Crystal & Space group & Case & Functional & Remark & Result \\
\hline
2H-LiTaSe2 & P63/mmc & - & r²SCAN & - & calculated smallest direct band-gap energy E$_g$,dir 1.59 eV \\
Sn(SeO3)2 & P21/c & - & r²SCAN & - & atomic volume 15 Å³ per atom \\
CaY2Te4 & P2/m & - & r²SCAN+rVV10 & - & enthalpy of formation -1.7 eV per atom \\
Na2 Pb5 Sn1 & P4/mmm, no. 123 & - & r²SCAN+rVV10 & - & magnetic moment 0.0 μB/atom \\
Ga3 In4 Se3 & P-3, no. 147 & spin polarization neglected & r²SCAN+rVV10 & - & atomic volume 25 Å³ per atom \\
wolframite-type ScTaO$_4$ & - & - & r²SCAN+rVV10 & - & calculated energy band gap 4.7 eV \\
I2 Sn3 Te2 & R-3m, no. 166 & - & r²SCAN & - & magnetic moment 0.0 μB/atom \\
Ca1 La1 Tl2 & Fm-3m, no. 225 & - & isotropic Eliashberg theory in PBEsol & - & isotropic Migdal–Eliashberg critical temperature 2.0 K \\
ErSc3O6 & Pc & no spin & r²SCAN & - & ρ 5.43 g cm⁻³ \\
K2 O7 Pb2 Si2 & P-3m1, no. 164 & - & r²SCAN & without LO-TO splitting & highest Γ-point phonon frequency 1005 cm^-1 \\
Cs2 Re2 S5 & R-3c, no. 167 & - & r²SCAN+rVV10 & - & calculated energy band gap 1.2 eV \\
Mn1 Ru2 Sb1 & Fm-3m, no. 225 & - & PBEsol, quasi-harmonic to first order & - & average linear thermal expansion coefficient at 300 K (PBEsol) 8.2 ppm/°C; mean linear CTE (300–1000 K, PBEsol) 8.6 ppm/°C; mode-averaged Grüneisen parameter at 300 K calculated with the PBEsol functional 2.00; α$_V$ B$_T$ (300 K, PBEsol) 5.41 MPa/K \\
PtAuZn2 & P4/mmm & - & r²SCAN & - & degree of current spin polarization (negative when minority-spin dominated) 0.0 % \\
N2 Sr1 Zr1 & R-3m, no. 166 & - & r²SCAN & - & atomic volume 15 Å³ per atom \\
Cd1 Pb1 Yb1 & P-6m2, no. 187 & - & BEEF-vdW & - & atomic volume 29 Å³ per atom \\
B1 Cs1 F4 & F-43m, no. 216 & - & r²SCAN & - & magnetic moment 0.0 μB/atom \\